When cyclo[CH2CH2CH2CH2CH2CH2CH2CH] adsorbed on Rh(211) is calculated with rev-vdW-DF2, the shortest bond from adsorbate C to surface Rh is 2.07 Å and the longest C-C bond length within the adsorbate is 1.55 Å.